Task: estimate the DD-PBE0 on HSE06 geometries result for Al on Sn's site next to Ga on Sn's site in rutile SnO2 in P42/mnm (charge -1, spin 1/2, about Cs symmetry, nucleus: Sn with 6 O at 2.06 to 2.10 Å, 3.69 Å from the atom with the most spin) (remark: the isotropic part lacks core polarization).
Answer: a$_{iso}$(¹¹⁹Sn) 14.8 MHz and anisotropic part (A∥ − a)/2 of the ¹¹⁹Sn hyperfine interaction -0.44 MHz